r2SCAN with semicore states predicts that an O atom (bonded to 1 In, 1 Ga and 2 Zn at 1.91 to 2.21 Å) in amorphous phase of In-Ga-Zn-O with 2:1:3 cation stoichiometry (defect-free quenched configuration #3) (remark: such values missed their lab check; a learned potential made the glass) has a ¹⁷O C_Q of 5.03 MHz.